Simulation summary

crystal; space group; case; functional; remark; result; lab value
MnNi3Al2; No. 164; -; SevenNet-l3i5 (machine-learned potential); -; incompressibility 165 GPa; -
Ag3C; No. 182; -; PBEsol; -; computed band gap E_g 0.00 eV; -
MgPb3Sn2S6; P3m1; -; PET-OMat-S (machine-learned potential); -; E_f -0.63 eV/atom; -
magnetite (Fe3O4); Fd-3m; +3% shear strain between [110] and [001]; HSE06; -; highest spin magnetic moment among all atomic sites 4.124 Bohr magnetons; unstrained Fe3O4 (Fd-3m): ordered moment = 3.82 μB (for Fe, A site, polarized neutron diffraction)
HfTiZr2S8; No. 5; -; DD-r²SCANH; -; computed lowest direct band-gap energy E_dir 1.498 eV; -
Cs4F3Br; Pmmm; -; r²SCAN; -; E_f -2.60 eV/atom; -
VReSe4; No. 8; P = 4 GPa; HSEsol; doubtful: differences from other cells or methods may come from unequal k-meshes, smearings or other settings; average DOS within approximately ±0.2 eV of the Fermi level 0.226 states/eV per atom; -
Ni2CuIn; P4/mmm; -; PBEsol; -; "reflectance R at λ = 589 nm 54.50 %; n(589 nm) 2.294; k at 589 nm 3.052; n(193 nm) 1.362; k at 193 nm 2.005"; -
Hf2NbGa2; No. 127; -; HSE06; -; "elastic stiffness c33 201.9 GPa; elastic stiffness c44 116.5 GPa; ν_H 0.232; polycrystalline longitudinal elastic wave velocity v_l 5.015 km s⁻¹; transverse sound velocity v_t of the polycrystalline aggregate 2.962 km s⁻¹; Debye temperature from elastic constants 369.9 K"; -
PbS; No. 139; -; PET-OMAD-S (machine-learned potential); -; E_f -0.55 eV/atom; PbS (Fm-3m): formation enthalpy = -100 kJ/mol, or -0.518 eV/atom (298 K)
In3Al3As2Sb4; P3m1; -; SG4; -; E_f -0.05 eV/atom; -
C4H4I2CdN2; No. 15; -; PBEsol+D3(BJ); -; computed band gap E_g 1.61 eV; -
NaInHfF6; P312; +1% biaxial strain in the (10-10) plane; PBEsol; -; effective mass of electrons 0.72 m₀; -
CIn4Cl6O; No. 160; -; rev-vdW-DF2; -; computed band gap E_g 1.73 eV; -
TaSn3SSe7; No. 156; under biaxial strain of -0.5% in the (0001) plane; BEEF-vdW; -; cell volume per atom 27.5 Å^3/atom; -
Be2Zn3S3Te2; No. 160; sheared by +1.8% between the [0001] and [1-100] axes; r²SCAN+SOC; -; hole eff. mass (directional harmonic avg.) 0.288 m₀; -
VCu3; No. 194; -; HSE06; not the ground state; magnetic moment 0.76 μB per atom; -
ordered Sn0.1875Si0.8125; No. 160; -; PBEsol; -; E_f 0.11 eV/atom; -
Cr5Ir; No. 123; under biaxial strain of -3% in the (100) plane, other dimensions fixed; r²SCAN; doubtful; "average DOS within approximately ±0.2 eV of the Fermi level 0.699 states/eV per atom; electron spin polarization in an energy window around E_F 76.57 %; highest spin magnetic moment among all atomic sites 2.486 Bohr magnetons; energy difference ΔE with respect to the unstrained lattice 25.08 meV atom⁻¹; mean in-plane stress (negative in compression) -11.26 GPa"; -
In3AsSb2; No. 164; P-3m1-ordered, unlike-pair fraction 33%; PBEsol+D3(BJ); -; average DOS within approximately ±0.4 eV of the Fermi level 0.543 states/eV per atom; -
Zr5TaGe4; No. 83; under biaxial strain of -2% in the (001) plane; PET-OMAD-S (machine-learned potential); -; "energy difference ΔE with respect to the unstrained lattice 10.89 meV atom⁻¹; mean in-plane stress (negative in compression) -4.896 GPa"; -
Fe3Co3Pd2; No. 69; -; PBEsol+DMFT; -; "long-time d-shell moment in the paramagnet (maximum over sites) 2.394 Bohr magnetons; largest instantaneous d-shell magnetic moment 2.686 Bohr magnetons"; -
Zr6SiAs2; No. 189; -; r²SCAN; -; cell volume per atom 19.8 Å^3/atom; -
Ta2Se3; P21/m; +1.5% biaxial strain in the (100) plane; r²SCAN; -; cell volume per atom 20.8 Å^3/atom; -